Calculated properties

r²SCAN+rVV10 predicts that Y4AuTe3 (space group Pm-3m) (temperature: 300) (remark: without scattering by electrons; metallic, and in good metals electrons carry most of the heat; the lattice part leaves out scattering by electrons, so may be too high) has a max. principal κL (300 K, BTE, r2SCAN) of 10.25 W/m·K, an isotopically pure average lattice thermal conductivity at room temperature (r2SCAN, BTE) of 10.35 W/m·K, a κL along a at room temperature (BTE, r2SCAN) of 10.25 W/m·K, a BTE-calculated b-direction phonon thermal conductivity κph at room temperature in r2SCAN of 10.25 W/m·K and a c-axis lattice thermal conductivity at room temperature from the Boltzmann transport equation with r2SCAN of 10.25 W/m·K. r²SCAN+rVV10 predicts that Zn4Se3S (space group I-42m, No. 121) (temperature: 300) has a max. principal κL (300 K, BTE, r2SCAN) of 18.33 W/m·K, an isotopically pure average lattice thermal conductivity at room temperature (r2SCAN, BTE) of 18.23 W/m·K, a four-phonon contribution to the total scattering rate of heat-carrying phonons at room temperature (BTE, r2SCAN) of 15.5 %, a Λ at κ_cum/κL = 0.5 (r2SCAN phonon BTE, 300 K) of 294.0 nm, a κL along a at room temperature (BTE, r2SCAN) of 17.10 W/m·K and a BTE-calculated b-direction phonon thermal conductivity κph at room temperature in r2SCAN of 17.10 W/m·K. r2SCAN predicts that Li7TaO6 (space group R3, No. 146) has a max. principal κL (300 K, BTE, r2SCAN) of 4.65 W/m·K. r²SCAN+rVV10 predicts that Mg2Ga2S5 (space group P-3m1, No. 164) has a max. principal κL (300 K, BTE, r2SCAN) of 14.12 W/m·K. r2SCAN predicts that FeSi-type OsSi has a max. principal κL (300 K, BTE, r2SCAN) of 18.08 W/m·K and a fraction of bulk lattice thermal conductivity retained at a grain size of 50 nm at room temperature (r2SCAN) of 46.9 %. r2SCAN predicts that AgGaTe2 (space group I-42d, No. 122) has a max. principal κL (300 K, BTE, r2SCAN) of 1.73 W/m·K. r2SCAN predicts that CuCd2AlS4 (space group I-4, No. 82) (temperature: 300) has a max. principal κL (300 K, BTE, r2SCAN) of 5.66 W/m·K, an isotopically pure average lattice thermal conductivity at room temperature (r2SCAN, BTE) of 5.51 W/m·K, a four-phonon contribution to the total scattering rate of heat-carrying phonons at room temperature (BTE, r2SCAN) of 17.5 %, a Λ at κ_cum/κL = 0.5 (r2SCAN phonon BTE, 300 K) of 165.9 nm, a κL along a at room temperature (BTE, r2SCAN) of 5.66 W/m·K and a BTE-calculated b-direction phonon thermal conductivity κph at room temperature in r2SCAN of 5.66 W/m·K. r2SCAN predicts that sodalite-type Sr4Al6O12S has a max. principal κL (300 K, BTE, r2SCAN) of 1.79 W/m·K. r2SCAN predicts that Cd2ScSbO6 (space group P21/c, No. 14) (temperature: 300) has a max. principal κL (300 K, BTE, r2SCAN) of 4.38 W/m·K, an isotopically pure average lattice thermal conductivity at room temperature (r2SCAN, BTE) of 3.97 W/m·K, a four-phonon contribution to the total scattering rate of heat-carrying phonons at room temperature (BTE, r2SCAN) of 14.9 %, a Λ at κ_cum/κL = 0.5 (r2SCAN phonon BTE, 300 K) of 51.3 nm, a κL along a at room temperature (BTE, r2SCAN) of 3.76 W/m·K and a BTE-calculated b-direction phonon thermal conductivity κph at room temperature in r2SCAN of 3.75 W/m·K. r2SCAN gives CdAlBiTe (space group R3m, No. 160) a max. principal κL (300 K, BTE, r2SCAN) of 7.04 W/m·K. r²SCAN+rVV10 predicts that Cu2InAlTe4 (space group I-4) has a max. principal κL (300 K, BTE, r2SCAN) of 8.50 W/m·K. r²SCAN+rVV10 predicts that half-Heusler ZrPtSn has a max. principal κL (300 K, BTE, r2SCAN) of 17.49 W/m·K and a gain in phonon thermal conductivity at room temperature on removing isotope scattering (r2SCAN with a dispersion correction) of 5.45 %. r²SCAN+rVV10 predicts that MgIn2Se2S2 (space group R-3m, No. 166) has a max. principal κL (300 K, BTE, r2SCAN) of 11.11 W/m·K and a κ_lat of a polycrystal with 50 nm grains normalised to the single-crystal value (vdW-corrected r2SCAN, T = 300 K) of 47.9 %. r2SCAN gives Mg2NbN3 (space group C2/c, No. 15) a max. principal κL (300 K, BTE, r2SCAN) of 31.97 W/m·K, an isotopically pure average lattice thermal conductivity at room temperature (r2SCAN, BTE) of 20.22 W/m·K, a four-phonon contribution to the total scattering rate of heat-carrying phonons at room temperature (BTE, r2SCAN) of 4.3 %, a Λ at κ_cum/κL = 0.5 (r2SCAN phonon BTE, 300 K) of 107.3 nm, a κL along a at room temperature (BTE, r2SCAN) of 27.28 W/m·K and a BTE-calculated b-direction phonon thermal conductivity κph at room temperature in r2SCAN of 13.96 W/m·K. r²SCAN+rVV10 predicts that SnS2 (space group P21/c, No. 14) has a max. principal κL (300 K, BTE, r2SCAN) of 1.12 W/m·K. r²SCAN+rVV10 predicts that MgInAlS4 (space group P4122) (temperature: 300) has a max. principal κL (300 K, BTE, r2SCAN) of 6.57 W/m·K, an isotopically pure average lattice thermal conductivity at room temperature (r2SCAN, BTE) of 6.40 W/m·K, a four-phonon contribution to the total scattering rate of heat-carrying phonons at room temperature (BTE, r2SCAN) of 5.0 %, a Λ at κ_cum/κL = 0.5 (r2SCAN phonon BTE, 300 K) of 221.9 nm, a κL along a at room temperature (BTE, r2SCAN) of 6.27 W/m·K and a BTE-calculated b-direction phonon thermal conductivity κph at room temperature in r2SCAN of 6.27 W/m·K.